Relaxed structures from a DFT study of interstitial Li at the As core of the 90° Shockley partial in GaAs (F-43m)

They can include metastable forms and reference structures, such as a clean host or a free molecule. Learned potentials proposed many of the starting structures, and made any amorphous part.

The defect in the dipole's cell (As288Ga288Li, charge +1), relaxed in r2SCAN:
577
Lattice="19.6274 -19.6999 0.0151 21.968 19.6999 -0.0305 0 0 16.0337" pbc="T T T"
As 20.433 -16.826 0.011
Ga 22.726 -15.997 0.01
As 15.686 -13.529 0.014
As 22.626 -13.54 0.008
Ga 18.01 -12.706 0.013
As 10.983 -10.243 0.025
As 17.974 -10.247 0.009
Ga 20.296 -9.433 0.006
As 20.327 -6.975 0.006
As 27.201 -6.994 0
Ga 22.644 -6.154 0.003
Ga 29.504 -6.208 0.019
Ga 8.593 -6.108 0.019
Ga 15.708 -6.135 0.001
As 8.503 -3.655 0.018
As 22.764 -3.693 0.001
As 29.56 -3.749 0.013
Ga 3.808 -2.864 0.015
Ga 18.193 -2.867 0.001
Ga 25.082 -2.867 -0.006
As 18.534 -0.423 0
Ga 1.105 0.415 0.022
As 35.446 2.827 0.004
As 21.14 2.871 -0.004
As 14.36 2.999 -0.01
Ga 16.641 3.749 -0.001
Ga 23.467 3.709 -0.006
Ga 37.76 3.714 -0.012
As 30.604 6.106 0.037
As 16.709 6.184 0.005
As 23.576 6.164 -0.002
Ga 19 6.991 -0.002
Ga 25.9 6.983 0.007
Ga 32.939 6.973 0.009
As 12.132 9.406 -0.013
As 19.02 9.437 0.003
As 25.942 9.442 -0.001
Ga 14.427 10.2 0.026
Ga 21.315 10.266 -0.006
Ga 28.264 10.272 0.015
As 21.277 12.72 -0.009
As 28.244 12.732 -0.005
Ga 16.685 13.46 -0.009
Ga 23.579 13.546 -0.012
As 23.471 16 -0.021
Ga 18.847 16.797 -0.02
As 3.446 -0.415 0.078
Ga 7.909 0.397 0.058
Ga 30.575 3.618 0.088
As 14.402 12.64 0.068
Ga 31.869 -3.023 0.216
Ga 13.889 0.617 0.269
As 32.428 -0.632 0.726
Ga 11.645 0.608 1.302
As 34.721 -0.618 1.742
Ga 12.181 -6.043 1.943
As 12.243 -3.564 1.852
As 28.789 -0.479 1.948
Ga 24.323 0.425 1.932
As 10.971 2.928 1.895
Ga 8.705 7.006 1.944
As 16.983 -16.815 2.011
Ga 19.29 -15.984 2.015
As 19.175 -13.532 2.012
As 26.047 -13.509 1.988
Ga 14.477 -12.736 2.016
Ga 21.482 -12.715 2.01
As 14.471 -10.256 2.01
As 21.443 -10.26 2.007
As 28.306 -10.263 1.988
Ga 30.615 -9.515 2.001
Ga 9.815 -9.377 2.03
Ga 16.808 -9.428 2.015
Ga 23.745 -9.436 2.007
As 30.605 -7.086 2.008
As 16.844 -6.961 2.019
As 23.77 -6.983 2.005
As 9.829 -6.89 2.017
Ga 19.182 -6.151 2.012
Ga 26.074 -6.179 2.001
As 5.023 -3.666 2.027
As 19.308 -3.691 2.016
As 26.165 -3.721 1.998
Ga 35.104 -3.039 2.008
Ga 21.644 -2.859 2.001
Ga 28.467 -2.939 2.013
Ga 14.687 -2.806 1.979
As 21.971 -0.41 1.984
Ga 17.502 0.412 2.031
Ga 39.272 0.431 1.972
As 4.239 2.871 1.999
As 17.716 2.868 2.004
As 24.633 2.873 1.986
Ga 34.154 3.578 2.006
Ga 20.017 3.699 2.003
Ga 27 3.673 1.996
Ga 6.495 3.751 1.96
Ga 13.212 3.817 1.968
As 27.083 6.142 2
As 34.104 6.079 1.996
As 13.27 6.235 2.001
As 20.124 6.154 2.003
Ga 15.573 6.981 2.01
Ga 22.428 6.99 2.002
Ga 29.426 6.954 2.04
As 15.579 9.417 2.025
As 22.468 9.447 2.001
As 29.461 9.439 2.014
Ga 17.867 10.238 2.008
Ga 24.779 10.277 2.001
As 17.829 12.686 2.007
As 24.757 12.736 1.996
Ga 20.112 13.523 1.996
Ga 27.074 13.575 2.001
As 20.002 15.977 1.984
Ga 22.282 16.817 1.981
As 21.956 19.273 1.985
Ga 32.889 -6.309 2.115
Ga 7.344 -2.789 2.064
As 15.212 -0.398 2.06
Ga 4.648 0.423 2.065
As 31.707 2.771 2.133
As 32.854 -3.876 2.239
As 7.03 -0.338 2.203
Ga 31.03 0.394 2.451
As 11.757 -0.36 3.632
Ga 11.194 -2.747 3.913
As 38.073 -0.43 3.914
Ga 27.641 0.401 3.899
Ga 35.692 0.413 3.878
Ga 9.859 3.797 3.923
As 9.847 6.229 3.941
As 20.442 -16.824 4.016
Ga 22.735 -15.996 4.021
As 15.682 -13.54 4.012
As 22.622 -13.546 4.014
Ga 18.007 -12.714 4.013
Ga 24.914 -12.725 4.007
As 10.984 -10.253 4.024
As 17.976 -10.257 4.012
As 24.867 -10.279 4.008
Ga 27.162 -9.484 3.997
Ga 13.31 -9.377 4.003
Ga 20.297 -9.44 4.011
As 20.33 -6.983 4.01
As 27.158 -7.049 4.005
As 13.327 -6.892 3.982
Ga 29.466 -6.342 4.011
Ga 22.643 -6.156 4.007
Ga 15.685 -6.104 4.02
Ga 8.672 -5.993 4.026
As 29.459 -3.925 4
As 36.235 -3.77 4.031
As 22.76 -3.7 4.002
As 15.781 -3.64 4.029
As 8.7 -3.489 4.031
Ga 3.782 -2.875 4.019
Ga 25.073 -2.879 3.998
Ga 18.163 -2.847 4.017
As 3.442 -0.422 4.017
As 25.344 -0.424 3.972
Ga 1.127 0.421 3.994
Ga 14.055 0.396 4.047
Ga 20.871 0.421 4.022
As 28.143 2.827 4.02
As 14.286 2.868 3.956
As 21.153 2.872 4.003
As 35.417 2.858 3.992
As 7.575 2.996 3.989
Ga 16.579 3.682 4.001
Ga 23.48 3.704 3.994
Ga 37.758 3.702 3.977
As 16.679 6.137 4.012
As 23.59 6.166 3.999
Ga 12.136 7.012 4.003
Ga 18.976 6.961 4.006
Ga 25.914 6.995 3.996
Ga 32.942 6.958 4.002
As 12.128 9.44 4.009
As 19.008 9.413 4.007
As 25.965 9.463 4
Ga 14.436 10.19 4.038
Ga 21.302 10.252 4.005
Ga 28.292 10.312 4.005
As 21.268 12.707 4
As 28.304 12.793 3.999
Ga 16.686 13.478 4.019
Ga 23.568 13.535 3.996
As 23.453 15.988 3.987
Ga 18.849 16.817 3.98
As 18.524 -0.405 4.075
Ga 30.557 3.611 4.12
As 30.599 6.098 4.065
As 14.42 12.62 4.079
Ga 31.667 -3.052 4.241
Ga 8.071 0.607 4.288
As 31.15 -0.645 4.768
Ga 10.309 0.598 5.327
As 28.848 -0.629 5.756
As 34.776 -0.483 5.927
Ga 39.252 0.418 5.927
As 10.941 2.92 5.905
As 16.965 -16.824 6.012
Ga 19.28 -15.996 6.019
As 19.166 -13.54 6.02
As 26.046 -13.507 6.025
Ga 14.52 -12.69 6.012
Ga 21.476 -12.723 6.02
As 21.435 -10.268 6.018
As 28.309 -10.264 6.002
As 14.491 -10.227 6.003
Ga 30.609 -9.49 6.03
Ga 9.819 -9.379 6.021
Ga 16.826 -9.417 6.014
Ga 23.737 -9.446 6.01
As 30.602 -7.059 6.038
As 16.858 -6.96 6.009
As 23.756 -6.997 6.013
As 9.828 -6.893 6.028
Ga 19.193 -6.15 6.013
Ga 26.06 -6.209 6.01
Ga 12.178 -6.045 6.006
As 26.125 -3.761 6.01
As 4.998 -3.696 6.015
As 19.318 -3.696 6.008
As 12.231 -3.561 6.005
Ga 28.423 -3.035 5.984
Ga 35.077 -2.95 6.018
Ga 21.653 -2.865 6.008
Ga 7.305 -2.809 6.014
As 21.987 -0.418 6.017
Ga 24.302 0.436 5.995
As 4.235 2.876 6.013
As 17.695 2.865 6.011
As 24.615 2.883 6.007
Ga 13.232 3.71 5.97
Ga 20.011 3.687 6.004
Ga 26.966 3.697 5.991
Ga 34.238 3.692 6.03
Ga 6.501 3.753 6.018
As 20.119 6.147 6.009
As 13.256 6.159 5.99
As 27.063 6.16 6.012
As 34.164 6.154 5.998
Ga 8.71 6.996 5.963
Ga 15.552 6.955 6.017
Ga 22.427 6.978 6.003
Ga 29.385 7.002 5.996
As 15.572 9.398 6.038
As 22.464 9.436 6.006
As 29.454 9.467 6.022
Ga 17.865 10.219 6.012
Ga 24.775 10.263 6.003
As 17.837 12.665 6.01
As 24.748 12.719 5.999
Ga 20.113 13.528 6.002
Ga 27.062 13.552 5.996
As 20.004 15.986 5.989
Ga 22.286 16.826 5.99
As 21.975 19.286 5.964
Ga 32.896 -6.297 6.092
Ga 14.644 -2.778 6.056
As 6.75 -0.401 6.095
Ga 4.47 0.413 6.055
Ga 17.326 0.42 6.071
As 31.912 2.817 6.13
As 32.865 -3.861 6.172
As 14.933 -0.33 6.197
Ga 32.55 0.433 6.452
As 10.199 -0.388 7.637
Ga 10.816 -2.772 7.912
As 25.501 -0.425 7.937
Ga 27.89 0.404 7.886
Ga 35.934 0.378 7.882
Ga 9.874 3.767 7.925
As 20.434 -16.826 8.026
Ga 22.727 -15.997 8.027
As 15.691 -13.531 8.017
As 22.626 -13.541 8.024
Ga 18.017 -12.704 8.027
Ga 24.91 -12.682 8.016
As 10.984 -10.231 8.036
As 17.975 -10.246 8.024
As 24.88 -10.239 8.016
Ga 13.325 -9.402 8.008
Ga 20.298 -9.432 8.022
Ga 27.184 -9.443 8.005
As 20.327 -6.974 8.023
As 27.201 -6.994 8.016
As 13.358 -6.934 7.99
Ga 22.645 -6.155 8.019
Ga 29.504 -6.209 8.035
Ga 8.594 -6.109 8.033
Ga 15.71 -6.134 8.016
As 36.227 -3.796 8.005
As 8.503 -3.656 8.034
As 15.834 -3.68 8.011
As 22.763 -3.694 8.017
As 29.559 -3.749 8.029
Ga 3.808 -2.864 8.031
Ga 18.194 -2.866 8.017
Ga 25.081 -2.87 8.009
As 18.535 -0.423 8.017
As 38.229 -0.439 7.965
Ga 1.106 0.415 8.038
Ga 20.854 0.422 8
As 28.166 2.848 7.978
As 35.461 2.821 8.002
As 7.63 2.877 7.999
As 21.14 2.871 8.013
As 14.36 2.999 8.007
Ga 16.641 3.749 8.016
Ga 23.468 3.709 8.009
Ga 37.775 3.71 8.002
As 30.582 6.113 8.012
As 9.841 6.201 7.961
As 16.709 6.184 8.022
As 23.575 6.164 8.014
Ga 12.138 6.974 7.992
Ga 19 6.991 8.015
Ga 25.897 6.985 8.016
Ga 32.961 6.994 7.982
As 12.132 9.406 8.003
As 19.02 9.437 8.019
As 25.94 9.443 8.015
Ga 14.427 10.2 8.042
Ga 21.315 10.266 8.01
Ga 28.26 10.273 8.025
As 21.278 12.72 8.007
As 28.244 12.733 8.01
Ga 16.685 13.46 8.008
Ga 23.579 13.546 8.004
As 23.471 16 7.995
Ga 18.849 16.795 7.997
As 3.446 -0.415 8.094
Ga 7.909 0.397 8.075
Ga 30.559 3.575 8.054
As 14.402 12.64 8.085
Ga 31.868 -3.026 8.232
Ga 13.889 0.617 8.285
As 32.433 -0.631 8.739
Ga 11.645 0.607 9.319
As 34.722 -0.617 9.761
As 12.243 -3.564 9.869
Ga 24.324 0.423 9.949
As 10.97 2.928 9.911
As 16.989 -16.817 10.028
Ga 19.296 -15.984 10.032
As 19.176 -13.532 10.029
As 26.047 -13.509 10.005
Ga 14.547 -12.709 10.033
Ga 21.484 -12.714 10.026
As 21.443 -10.26 10.024
As 28.306 -10.263 10.005
As 14.474 -10.241 10.026
Ga 30.615 -9.515 10.018
Ga 9.817 -9.375 10.046
Ga 16.818 -9.422 10.031
Ga 23.745 -9.436 10.024
As 30.604 -7.086 10.025
As 16.846 -6.958 10.036
As 23.769 -6.984 10.022
As 9.829 -6.889 10.033
Ga 26.073 -6.182 10.018
Ga 19.184 -6.149 10.029
Ga 12.182 -6.043 9.96
As 5.023 -3.667 10.043
As 19.308 -3.69 10.033
As 26.161 -3.724 10.015
Ga 35.105 -3.041 10.025
Ga 21.644 -2.859 10.018
Ga 28.463 -2.948 10.03
Ga 14.688 -2.806 9.995
As 28.768 -0.484 9.963
As 21.972 -0.41 10.001
Ga 17.502 0.411 10.048
Ga 39.275 0.429 9.988
As 4.239 2.871 10.016
As 17.717 2.868 10.02
As 24.633 2.872 10.004
Ga 34.216 3.552 10.017
Ga 20.017 3.699 10.02
Ga 26.999 3.668 10.014
Ga 6.494 3.751 9.977
Ga 13.212 3.817 9.985
As 27.069 6.139 10.017
As 34.146 6.097 10.013
As 13.27 6.235 10.018
As 20.125 6.154 10.019
Ga 8.705 7.005 9.961
Ga 15.573 6.981 10.027
Ga 22.429 6.99 10.019
As 15.579 9.417 10.042
As 22.467 9.447 10.018
As 29.459 9.451 10.031
Ga 17.867 10.238 10.025
Ga 24.778 10.278 10.018
As 17.829 12.686 10.024
As 24.757 12.736 10.013
Ga 20.113 13.522 10.013
Ga 27.074 13.575 10.018
As 20.004 15.976 10.001
Ga 22.283 16.816 9.998
As 21.958 19.273 10.002
Ga 32.889 -6.311 10.131
Ga 7.345 -2.79 10.081
As 15.212 -0.398 10.077
Ga 4.648 0.423 10.082
As 31.719 2.725 10.143
Li 31.757 5.266 10.083
Ga 29.389 6.979 10.054
As 7.031 -0.338 10.22
As 32.854 -3.877 10.255
Ga 31.015 0.331 10.478
As 11.757 -0.361 11.649
Ga 11.194 -2.747 11.93
As 38.078 -0.431 11.931
Ga 27.636 0.393 11.926
Ga 35.698 0.406 11.899
Ga 9.859 3.797 11.94
As 20.442 -16.824 12.035
Ga 22.736 -15.996 12.038
As 15.688 -13.543 12.042
As 22.622 -13.546 12.031
Ga 18.016 -12.713 12.033
Ga 24.914 -12.725 12.024
As 17.977 -10.256 12.031
As 24.867 -10.279 12.025
As 10.985 -10.237 12.047
Ga 27.162 -9.484 12.015
Ga 13.317 -9.372 12.029
Ga 20.299 -9.439 12.028
As 20.33 -6.983 12.027
As 27.158 -7.05 12.022
As 13.328 -6.889 12.001
Ga 29.466 -6.343 12.028
Ga 22.643 -6.156 12.024
Ga 15.688 -6.102 12.039
Ga 8.672 -5.994 12.046
As 29.457 -3.925 12.019
As 36.236 -3.77 12.049
As 22.759 -3.7 12.02
As 15.781 -3.639 12.047
As 8.7 -3.49 12.048
Ga 3.783 -2.876 12.036
Ga 25.072 -2.882 12.016
Ga 18.164 -2.847 12.034
As 3.443 -0.422 12.035
As 25.339 -0.426 11.991
Ga 1.127 0.421 12.012
Ga 20.872 0.421 12.039
As 28.135 2.822 12.043
As 14.285 2.868 11.973
As 21.154 2.872 12.02
As 35.429 2.853 12.024
As 7.575 2.996 12.006
Ga 16.579 3.682 12.018
Ga 23.482 3.704 12.013
Ga 37.77 3.698 11.996
As 16.68 6.137 12.028
As 9.847 6.229 11.958
As 23.589 6.166 12.018
Ga 12.136 7.012 12.019
Ga 18.977 6.961 12.023
Ga 25.911 6.998 12.021
As 12.128 9.44 12.026
As 19.008 9.413 12.024
As 25.963 9.464 12.018
Ga 21.303 10.252 12.022
Ga 28.289 10.313 12.029
As 21.268 12.707 12.017
As 28.304 12.793 12.017
Ga 16.686 13.478 12.036
Ga 23.568 13.534 12.014
As 23.454 15.988 12.004
Ga 18.851 16.814 11.997
As 18.525 -0.405 12.092
Ga 14.055 0.396 12.064
As 30.576 6.108 12.127
Ga 32.968 6.988 12.07
Ga 14.437 10.189 12.054
As 14.421 12.619 12.095
Ga 30.55 3.569 12.179
Ga 31.668 -3.058 12.259
Ga 8.071 0.607 12.305
As 31.15 -0.65 12.801
Ga 10.309 0.597 13.343
As 28.846 -0.628 13.783
As 34.777 -0.483 13.945
Ga 39.252 0.418 13.947
As 10.941 2.92 13.922
As 16.964 -16.824 14.036
Ga 19.279 -15.996 14.038
As 19.166 -13.54 14.041
As 26.046 -13.507 14.042
Ga 14.522 -12.69 14.043
Ga 21.476 -12.723 14.038
As 21.435 -10.268 14.036
As 28.309 -10.265 14.019
As 14.491 -10.226 14.027
Ga 30.609 -9.49 14.047
Ga 16.826 -9.417 14.034
Ga 23.737 -9.447 14.027
As 16.859 -6.96 14.028
As 23.756 -6.997 14.03
As 9.828 -6.892 14.047
Ga 26.06 -6.209 14.028
Ga 19.193 -6.15 14.03
Ga 12.178 -6.045 14.027
As 26.125 -3.761 14.028
As 4.998 -3.696 14.032
As 19.318 -3.696 14.026
As 12.23 -3.561 14.023
Ga 28.422 -3.036 14.004
Ga 21.653 -2.865 14.027
Ga 35.078 -2.95 14.036
Ga 7.305 -2.809 14.031
As 21.986 -0.417 14.035
Ga 24.301 0.436 14.017
As 4.235 2.876 14.031
As 17.695 2.865 14.028
As 24.616 2.883 14.025
Ga 13.232 3.709 13.986
Ga 20.01 3.687 14.021
Ga 26.968 3.697 14.025
Ga 6.501 3.753 14.035
As 20.119 6.147 14.026
As 13.256 6.159 14.007
As 27.062 6.16 14.031
As 34.167 6.155 14.046
Ga 8.71 6.996 13.98
Ga 15.552 6.955 14.034
Ga 22.427 6.979 14.022
As 22.464 9.436 14.024
As 29.455 9.466 14.04
Ga 17.865 10.218 14.028
Ga 24.775 10.263 14.024
As 17.837 12.665 14.027
As 24.748 12.719 14.016
Ga 20.113 13.528 14.019
Ga 27.062 13.552 14.015
As 20.004 15.987 14.007
Ga 22.286 16.826 14.007
As 21.975 19.285 13.982
Ga 9.818 -9.378 14.057
As 30.602 -7.059 14.056
Ga 32.897 -6.298 14.109
Ga 14.643 -2.778 14.074
As 6.75 -0.401 14.111
Ga 4.47 0.413 14.072
Ga 17.326 0.42 14.088
Ga 34.238 3.691 14.057
Ga 29.384 7 14.118
As 15.572 9.397 14.055
As 32.867 -3.862 14.191
As 14.933 -0.33 14.214
As 31.912 2.821 14.177
Ga 32.555 0.436 14.482
As 10.199 -0.387 15.654
Ga 10.816 -2.772 15.93
Ga 27.892 0.414 15.917
Ga 35.93 0.389 15.901
Ga 9.874 3.767 15.942
Ga 24.909 -12.682 16.034
As 24.88 -10.239 16.033
Ga 13.319 -9.406 16.035
Ga 27.184 -9.443 16.022
As 13.358 -6.937 16.008
As 36.226 -3.797 16.023
As 15.834 -3.681 16.029
As 25.504 -0.423 15.956
As 38.225 -0.437 15.983
Ga 20.853 0.422 16.018
As 7.63 2.877 16.016
As 28.18 2.855 16.001
As 9.841 6.201 15.978
Ga 12.139 6.974 16.009
